Calculated properties

| Formula | Space group | Case | Method | E_strain [meV/atom] | Stress along the uniaxial loading direction (positive for tension) [GPa] |
|---|---|---|---|---|---|
| Ti₄Mn₂Rh₄Au₂Al₃Ga | Fmm2, #42 | +3% uniaxial deformation along [010], cell otherwise fixed | PET-OMAD-S (machine-learned potential) | 10.65 | 7.990 |